Computed values

| Crystal | Space group | System | Functional | Remark | Result | experiment |
|---|---|---|---|---|---|---|
| Hg1 Mg2 S3 | Fdd2, orthorhombic | - | PBEsol | - | modulus of rigidity (Hill average) 17.19 GPa; Young's modulus E in the Hill approximation 46.94 GPa; ν$_{H}$ 0.365 | - |
| Br1 Cl3 Co1 Cu1 | P1, triclinic | - | MACE-MPA-0 (machine-learned potential) | - | bulk modulus B$_{0}$ 6 GPa | - |
| Y2PtSi3 | P6/mmm | Cu substituting for Pt, 1 in 4 | LDA | - | density of states within about 0.4 eV of the Fermi energy 0.343 states/eV per atom | - |
| Ca1 In1 La1 Zn1 | - | film, in (110) orientation,, slab thickness of about 8 Å | HSE06 | - | vacuum work function 3.46 eV | - |
| Al2 Mg1 Se4 | I$\bar{4}$, tetragonal | neutral aluminum-on-magnesium antisite defect, 56-atom cell, chemical potentials of the pure elements | r2SCAN | doubtful | ΔE$_{f}$ 2.82 eV | - |
| Bi3 O6 Sc1 | P2$_{1}$/c, monoclinic | neutral bismuth vacancy (6-fold site), 40-atom cell, chemical potentials of the pure elements | r2SCAN+rVV10 | - | ΔE$_{f}$ 3.48 eV | - |
| (100)-oriented As2 Ba2 Mg1 surface | Cmc2$_{1}$, orthorhombic | t$_{film}$ = 6.8 Å | HSE12s | - | computed VBM–CBM gap 0.45 eV | - |
| Pt2 Si3 | P6$_{3}$/mmc, hexagonal | arsenic on the silicon site (6-fold site), substitution level 1/24 | HSE06 | - | density of states within about 0.4 eV of the Fermi energy 0.239 states/eV per atom | - |
| Cu3 Ga3 O2 S4 | P$\bar{1}$, triclinic | - | HSE06 | - | computed VBM–CBM gap 2.09 eV | - |
| Hf1 N6 Y5 | C2/m, monoclinic | neutral yttrium vacancy (site 3 of 3), 36-atom host supercell | PBEsol | - | density of states within about 0.4 eV of the Fermi energy 0.081 states/eV per atom | - |
| (010)-oriented Al1 As2 In3 N2 surface | Cm, monoclinic | t$_{film}$ = 5.5 Å | r2SCAN | - | mean NN distance 2.139 angstrom; height difference between the highest and lowest nuclei in the film 4.843 angstrom; smallest interatomic separation 1.828 angstrom | - |
| Cs2Pt2NiSe4 | Fmmm | - | PET-OMat-S (machine-learned potential) | without LO-TO splitting | highest-frequency Γ mode without LO–TO splitting 277 cm^-1 | - |
| Rh2 Sc1 Sn1 | P4/mmm, tetragonal | - | r2SCAN | - | bulk modulus B$_{0}$ 167 GPa | - |
| C4 Hf1 N1 Zr4 | I4/mmm, tetragonal | - | PBEsol | - | C$_{33}$ 521.1 GPa; C$_{44}$ 171.0 GPa; ν$_{H}$ 0.199; longitudinal sound speed in the polycrystalline material 7.811 km s⁻¹; aggregate shear-wave velocity V$_{S}$ 4.787 km s⁻¹; Debye temperature Θ$_{D}$ from the average sound velocity 678.5 K | - |
| Cd1 Se2 Zn1 | I$\bar{4}$2d, tetragonal | neutral zinc-on-cadmium antisite defect, 32-atom cell, chemical potentials of the pure elements | r2SCAN+D4 | - | ΔE$_{f}$ -0.07 eV | - |
| (001)-oriented P2 Ru4 Y1 surface | P4$_{2}$/mnm, tetragonal | t$_{film}$ = 5.6 Å | vdW-DF2 | doubtful: it includes the strain energy of another functional's geometry | surface formation energy 1.66 J/m2 | - |
| Mn2 W1 | Fd$\bar{3}$m, cubic | neutral tungsten-on-manganese antisite defect, 24-atom simulation cell, W-rich chemical potentials | PBEsol | - | ΔE$_{f}$ 1.13 eV | - |
| In3Ga2Al3P8 | Pm | - | PBEsol | - | ΔE$_{f}$ -0.37 eV per atom | - |
| HfPTe | C2/m | neutral Hf vacancy, 30-atom cell, from the pure elements | r2SCAN | - | ΔE$_{f}$ 4.92 eV | - |
| (001)-oriented Ta2 Ti1 W4 surface | C2/m, monoclinic | t$_{film}$ = 14.2 Å | r2SCAN | - | mean NN distance 2.674 angstrom; height difference between the highest and lowest nuclei in the film 12.85 angstrom; smallest interatomic separation 2.533 angstrom | - |
| 3R-MoTe2 | R3m | - | HSE06 | - | computed VBM–CBM gap 1.25 eV | MoTe2 (2H): band gap 1.0 eV (bulk, approximate value) |
| (010)-oriented Co1 Hf2 Sn1 surface | P2$_{1}$/m, monoclinic | t$_{film}$ = 5.4 Å | PBEsol | - | vacuum work function 4.16 eV | - |
| Hg3Zn3S2Se4 | P3m1 | neutral Hg-on-Zn antisite (site 3 of 3), 48-atom cell | r2SCAN+D3(BJ)-ATM | - | computed ε(lowest unoccupied) − ε(highest occupied) 0.137 eV | - |
| In2AlAs3 | Cmc21 | - | HSE06 | - | lattice parameter a 4.204 angstrom; unit cell dimension b 21.86 angstrom; cell length c 6.908 angstrom; density ρ 5.037 g/cm^3; mean NN distance 2.520 angstrom; smallest interatomic separation 2.451 angstrom | - |